Calculations on an O atom (of a hydroxyl; neighbours Zn at 2.01 Å (which has 4 O), Zn at 2.05 Å (4 O), Zn at 2.16 Å (4 O); H at 1.002 Å; 1.0 Å from the defect) at interstitial H (charge +1; as a hydroxyl; nearest metals Zn at 2.3 Å, Zn at 2.3 Å, Zn at 2.4 Å, Zn at 2.6 Å and Zn at 2.9 Å) in amorphous Ga-Zn-O with Ga:Zn = 1:5 with HSE06 ΔSCF on r2SCAN geometries (remark: a learned potential made the glass; without the cell's charged background, about 0.2 eV higher per unit of positive charge) yield a core-level O 1s binding-energy shift (relative to its element's mean in the defect-free film) of 1.45 eV. Calculations on an O atom (bonded to 2 Si at 1.62 to 1.66 Å with an angle of 137°; 3.0 Å from the defect's centre; 0.8 Å into the amorphous SiO2 from the Si0.75Ge0.25/SiO2 interface at the channel's lower face) at a Si dangling bond (backed by two Ge and one O) with added OH (charge 0; 0.4 Å into the amorphous SiO2 from the Si0.75Ge0.25/SiO2 interface at the channel's lower face) in a stack of HfO₂/SiO₂/Si₀.₇₅Ge₀.₂₅(001) (channel strained to Si) with r2SCAN ΔSCF on HSE06 geometries (remark: atoms' shifts narrowly missed their lab check; one small model of the interface; the alloy is an ordered stand-in) yield a core-level O 1s binding-energy shift (relative to the same atom without the defect) of 0.23 eV. Calculations on an O atom (neighbours Ga at 1.82 Å (which has 4 O), Ga at 1.86 Å (4 O), Zn at 1.91 Å (3 O); 3.62 Å from the defect) at an O vacancy (charge 0; the missing O was bonded to 2 Ga and 1 Zn; nearest metals Ga at 0.9 Å, Ga at 2.0 Å, Zn at 2.2 Å, Zn at 2.9 Å and Ga at 3.2 Å) in non-crystalline In–Ga–Zn oxide with [In]:[Ga]:[Zn] = 2:3:1 with HSE06 ΔSCF on r2SCAN geometries (remark: not checked against measurements; a learned potential made the glass; includes a lasting rearrangement of the glass) yield a core-level O 1s binding-energy shift (relative to its element's mean in the defect-free film) of 0.78 eV. With RPBE ΔSCF on r2SCAN+rVV10 geometries, we obtain for an O atom (bonded to C and Si; one of 2 alike) of intact adsorbed Si(OEt)4 on bare, unpassivated NiSi(010) (space group No. 62, Pnma setting, b shortest) (at a coverage of 0.44/nm²) (remark: not checked against measurements; the thin slab distorts; the surface is metastable, as it has a lower form) a core-level O 1s binding-energy shift (relative to O bonded to C and Si in gaseous Si(OEt)4, after adding the adsorbate-free surface's work function) of 0.83 eV. Calculations on an O atom (neighbours Ga at 1.86 Å (which has 4 O), Zn at 1.94 Å (4 O), Zn at 2.01 Å (4 O), In at 2.32 Å (6 O)) in non-crystalline In–Ga–Zn oxide with [In]:[Ga]:[Zn] = 1:1:2 (quenched sample no. 7, free of defects) with HSE06 ΔSCF on r2SCAN geometries (remark: not checked against measurements; a learned potential made the glass) yield a core-level O 1s binding-energy shift (relative to its element's mean in the defect-free film) of 0.38 eV. Calculations on an O atom (bonded to 3 Si at 1.75 to 1.76 Å; 4.2 Å from the defect's centre; 3.1 Å into the amorphous SiO2 from the interface at the Si face (0001) of 4H-SiC) at an O vacancy (charge +2; 5.4 Å into the amorphous SiO2 from the interface at the C face (000-1) of 4H-SiC) in a stack of SiO₂ (nitrided) on SiC (4H polytype, polar planes) with HSE06 ΔSCF (remark: atoms' shifts narrowly missed their lab check; one small model of the interface; not converged with the cell's size) yield a core-level O 1s binding-energy shift (relative to the mean line inside the amorphous SiO2 without the defect) of 1.89 eV. With PBEsol ΔSCF on HSE06 geometries, we obtain for an O atom (bonded to 3 Al at 1.79 to 1.94 Å; 6.4 Å from the defect's centre; 2.8 Å into the amorphous Al2O3 from the interface) at an O vacancy with added 2 H (charge 0; 0.2 Å into the Si from the interface) in a stack of Al₂O₃ film on the Si(001) substrate (remark: atoms' shifts narrowly missed their lab check; one small model of the interface; includes a wider rearrangement of the stack) a core-level O 1s binding-energy shift (relative to the same atom without the defect) of 0.06 eV, an initial-state part of the O 1s shift (relative to the same atom without the defect) of 0.12 eV and a final-state (screening) part of the O 1s shift (relative to the same atom without the defect) of -0.06 eV. With r2SCAN ΔSCF, we obtain for an O atom (neighbours Ga at 1.89 Å (which has 4 O), In at 2.17 Å (6 O), In at 2.20 Å (6 O), In at 2.29 Å (5 O)) in non-crystalline In–Ga–Zn oxide with [In]:[Ga]:[Zn] = 3:1:1 (quenched sample no. 6, free of defects) (remark: not checked against measurements; a learned potential made the glass) a core-level O 1s binding-energy shift (relative to its element's mean in the defect-free film) of -0.02 eV. With LAK ΔSCF on r2SCAN geometries, we obtain for an O atom (of a hydroxyl; neighbours Zn at 2.05 Å (which has 5 O), In at 2.20 Å (6 O); H at 0.969 Å; 0.97 Å from the defect) at interstitial H (charge +1; as a hydroxyl; nearest metals Zn at 2.4 Å, In at 2.6 Å, In at 2.8 Å, In at 2.8 Å and In at 3.4 Å) in amorphous In-Zn-O with In:Zn = 2:1 (remark: a learned potential made the glass; includes a lasting rearrangement of the glass; without the cell's charged background, about 0.2 eV higher per unit of positive charge) a core-level O 1s binding-energy shift (relative to its element's mean in the defect-free film) of 1.59 eV. Calculations on an O atom (bonded to 4 Zr at 2.08 to 2.40 Å; 2.6 Å from the defect's centre; 6.0 Å into the amorphous ZrO2 from the interface) at an O vacancy (charge +2; 5.7 Å into the amorphous ZrO2 from the interface) in a stack of amorphous ZrO₂ on an amorphous Al₂O₃ substrate with r2SCAN ΔSCF on HSE06 geometries (remark: atoms' shifts narrowly missed their lab check; one small model of the interface; includes a wider rearrangement of the stack) yield a core-level O 1s binding-energy shift (relative to the same atom without the defect) of -0.14 eV. Calculations on an O atom (in C13H17O4Zr; bonded to C and O; accepting an H bond from O; one of 2 alike) of the adsorbed product of the step O-Zr(MeCp)2(OMe)* + O3 → O-Zr(MeCp)(OMe)(MeCpO3)* (earlier: Zr(MeCp)2Me(OMe) binds at O-H and loses Me as CH4) on silanol-terminated SiO₂ (α-cristobalite, (101) face) with 4.9 single ≡Si–OH sites per nm² (at a coverage of 0.61/nm²) with HSE06 ΔSCF on r2SCAN+rVV10 geometries (remark: not checked against measurements; the product may have lower forms; less sure, as electrons probably drifted into a level that the hole pulls down) yield a core-level O 1s binding-energy shift (relative to O bonded to O in gaseous O3) of -2.22 eV. Calculations on a surface O atom (bonded to 3 La, and to Si of the adsorbate; 0.4 Å above the adsorbate-free surface's top heavy atom) beside reacted SiMe3Cl (split into C3H9Si (on O) and Cl (on La)) on pristine (0001) facet of hexagonal-phase La₂O₃ (at a coverage of 0.83/nm²) with HSE06 ΔSCF on r2SCAN+rVV10 geometries (remark: its lab check passed, but had no case like this; the substrate's O line converged slowly; other products may be lower; a little less sure, as it converged slowly) yield a core-level O 1s binding-energy shift (relative to the substrate's own line) of 2.16 eV.